Computed values

According to r2SCAN, the samarium zirconium sulfide Sm2ZrS5 (space group Pnma) has an energy of formation of -2.21 eV/atom.
According to r2SCAN, the scandium cobalt silicide ScCo4Si2 (space group P42/mnm) has an energy of formation of -0.45 eV/atom.
At the r2SCAN+rVV10 level, Cs2SiTeSe2 (space group C2/m) shows an energy of formation of -1.07 eV/atom.
At the r2SCAN level, BaNi2In9 intermetallic (space group P6/mmm) shows an energy of formation of -0.27 eV/atom.
According to r2SCAN, La4PdAl12 intermetallic (space group Im-3m) has an energy of formation of -0.49 eV/atom.
At the r2SCAN level, the magnesium rhodium silicide Mg2RhSi2 (space group C2/m) shows an energy of formation of -0.50 eV/atom.
According to r2SCAN+U, the sodium indium plutonium bromide NaIn2PuBr6 (space group R3) has an energy of formation of -1.45 eV/atom.
At the r2SCAN level, MnRh6Ga5 intermetallic (space group Cmmm) shows an energy of formation of -0.74 eV/atom.
According to r2SCAN, EuPdGa3 intermetallic (space group Cmcm) has an energy of formation of -0.72 eV/atom.
At the r2SCAN+rVV10 level, Cs5I4F (space group I4) shows an energy of formation of -1.94 eV/atom.
At the r2SCAN level, Sr8Ag2Ga intermetallic (space group Cm) shows an energy of formation of -0.12 eV/atom.
According to r2SCAN, the rubidium potassium chromium oxide RbKCrO4 (space group P21/m) has an energy of formation of -2.13 eV/atom.
At the r2SCAN level, HfPt9Ga2 (space group P4/mmm) shows an energy of formation of -0.71 eV/atom.
According to r2SCAN+rVV10, the cesium rubidium chloride CsRb2Cl3 (space group Immm) has an energy of formation of -2.28 eV/atom.
According to r2SCAN, Mo5Mn (space group Cmmm) has an energy of formation of 0.07 eV/atom.
According to r2SCAN, Y2Cu5Zn5 (space group Pmmm) has an energy of formation of -0.32 eV/atom.
According to r2SCAN, the palladium tin phosphide Pd2SnP (space group Pnma) has an energy of formation of -0.43 eV/atom.
At the r2SCAN level, Mg2Au2Sb (space group P4/mbm) shows an energy of formation of -0.42 eV/atom.
At the r2SCAN+U level, Fe2P2O7 (space group C2/m) shows an energy of formation of -2.22 eV/atom.
At the r2SCAN level, ZrPO4 (space group Cm) shows an energy of formation of -2.95 eV/atom.
According to r2SCAN+U+rVV10, the thallium strontium vanadium chloride Tl2SrVCl6 (space group R-3) has an energy of formation of -1.78 eV/atom.
At the r2SCAN+rVV10 level, CsBeAs (space group C2/m) shows an energy of formation of -0.59 eV/atom.
According to r2SCAN+U+rVV10, the rubidium copper chloride Rb2CuCl4 (space group Cmce) has an energy of formation of -1.64 eV/atom.
At the r2SCAN level, CsRu(SO4)2 (space group R-3) shows an energy of formation of -1.50 eV/atom.